Formula, Space group, Case, Method, Remark, Result
interstitially H-doped Σ9 (221)[11̄0] STGB in NiAl (structure type CsCl), -, GB solute coverage = 4.06 atoms nm⁻², r2SCAN meta-GGA, a lower structure may exist, minimum H–Ni separation 1.60 Å; normal expansion relative to the clean grain boundary 0.09 Å
AlNi₃, #221, "V_Ni–H complex, hydrogen with 5 Ni in its first coordination shell", r2SCAN meta-GGA, "run without spin, though r2SCAN would give the crystal moments", d_min(H-Ni) 1.77 Å; off-centre distance of hydrogen from the closest ideal nickel site (vacated) 1.68 Å
Ni₂Si, #62, "V_Ni–H complex, lowest-energy Ni site, H coordinated by 2 Ni and 1 Si", r2SCAN meta-GGA, -, d_min(H-Ni) 1.60 Å; d_min(H-Si) 2.07 Å; off-centre distance of hydrogen from the closest ideal nickel site (vacated) 1.19 Å
interstitial H at the (011) twin boundary in MnP-type NiSi, -, 1.51 solute atoms per nm², r2SCAN meta-GGA, -, minimum H–Ni separation 1.66 Å; minimum H–Si separation 1.84 Å; H solute Bader net charge -0.31 e; normal expansion relative to the clean grain boundary 0.05 Å